DFT results

compound	case	theory	remark	result
the reaction cyclo[C(C)CHCHC(CC)CHCH]* → CHCHC(CC)CHCHCC* on Ru(0001)	-	rev-vdW-DF2	this method missed its lab check	activation barrier relative to the adsorbed reactant 1.23 eV
c-boron nitride	N self-interstitial, charge +1, spin 1, about D2d symmetry, nucleus: B with 4 N at 1.56 to 1.59 Å, 3.85 Å from the atom with the most spin, mean of 4 alike	PBEsol on HSE06 geometries	-	¹¹B isotropic HFCC -0.27 MHz; A_dip(¹¹B) (A∥ = A_iso + 2A_dip) 0.32 MHz; e²qQ/h for ¹¹B 0.34 MHz; Voronoi spin population of the atom 0.000 electrons
extra Cu atom in amorphous SiOₓ with x = 1.75	charge +1, Fermi level at mid-gap, mean over cells' lowest sites	HSE06 on r2SCAN geometries	not checked against measurements; the glass is a bond-switching model	solution energy relative to a free copper atom -0.76 eV
the reactant complex of the gas-phase insertion WCl5 + SiH2 → W(SiH2Cl)Cl4	doublet	PW6B95-D3(BJ)//ωB97X-D3(BJ)	not checked against measurements; strong spin-orbit coupling is left out	enthalpy relative to the separated reactants at 298 K -131.9 kJ/mol